At the hybrid DFT (HSE06) level, orthorhombic CoZrGe (space group Pnma, #62) (remark: doubtful: it includes the strain energy of another functional's geometry) shows a formation enthalpy of -0.6 eV per atom.
According to DFT-PBEsol, rhombohedral Ni2Pt2Fe (space group R3m, #160) has a formation enthalpy of 0.0 eV per atom.
According to rVV10, cubic AlZnAgSc (space group F-43m, #216) (remark: doubtful: it includes the strain energy of another functional's geometry) has a formation enthalpy of -0.3 eV per atom.
According to SevenNet-l3i5 (machine-learned potential), tetragonal MnScSi (space group P4/nmm, #129) has a formation enthalpy of -0.6 eV per atom.
According to DFT (r2SCAN), trigonal BiSn3Cu2Au2 (space group P3m1, #156) has a formation enthalpy of 0.0 eV per atom.
According to r²SCAN+rVV10+SOC, tetragonal AgAuZr4 (space group P4/mmm, #123) (remark: doubtful: it includes the strain energy of another functional's geometry) has a formation enthalpy of -0.3 eV per atom.
At the vdW-DF-cx level, monoclinic ZnHg3Cd4S8 (space group Pm, #6) (remark: doubtful: it includes the strain energy of another functional's geometry) shows a formation enthalpy of -0.6 eV per atom.
According to hybrid DFT (HSE06), monoclinic Cu6NiCo3 (space group C2, #5) (remark: doubtful: it includes the strain energy of another functional's geometry) has a formation enthalpy of 0.0 eV per atom.
According to DFT (LDA), monoclinic InBiSb2Se6 (space group Cm, #8) (remark: doubtful: it includes the strain energy of another functional's geometry) has a formation enthalpy of -0.3 eV per atom.
According to rVV10, tetragonal Ni3CoHf2Si4 (space group P-4m2, #115) has a formation enthalpy of -0.7 eV per atom.
At the DFT (r2SCAN) level, monoclinic Ni3MgCaO8 (space group Cm, #8) shows a formation enthalpy of -1.6 eV per atom.
At the DFT-PBEsol level, monoclinic VRb2F2Cl4 (space group C2/m, #12) shows a formation enthalpy of -2.1 eV per atom.
According to DFT-PBEsol, orthorhombic Sr6SiGeO2 (space group Pmn21, #31) has a formation enthalpy of -1.4 eV per atom.
At the LAK level, LiCaAs (space group P4/nmm) (remark: doubtful: it includes the strain energy of another functional's geometry) shows a formation enthalpy of -1.1 eV per atom.
According to hybrid DFT (HSE06), orthorhombic NiRb2Sb2 (space group Cmcm, #63) (remark: doubtful: it includes the strain energy of another functional's geometry) has a formation enthalpy of -0.4 eV per atom.
At the OFR2 level, hexagonal Al6Ag3CuSc2 (space group P-6m2, #187) (remark: doubtful: it includes the strain energy of another functional's geometry) shows a formation enthalpy of -0.2 eV per atom.